Ni3GeTe2 (P63/mmc): calculated and measured properties

Lattice constant c. Measurements give 16.02 Å (hexagonal). Calculations give 16.26 Å with r²SCAN+D3(BJ) and 16.42 Å with r²SCAN+rVV10.

Density. In the lab it is 7.89 g/cm³ (hexagonal, X-ray density). Calculations give 7.43 g/cm³ with r2SCAN meta-GGA, 7.795 g/cm³ with r²SCAN+D3(BJ), 7.88 g/cm³ with DFT (PBEsol), 7.26 g/cm³ with DFT (PBE) and 7.7 g/cm³ with r²SCAN+rVV10.

Lattice constant a. Experiment gives 3.911 Å (hexagonal). Calculations give 3.907 Å with r²SCAN+rVV10 and 3.901 Å with r²SCAN+D3(BJ).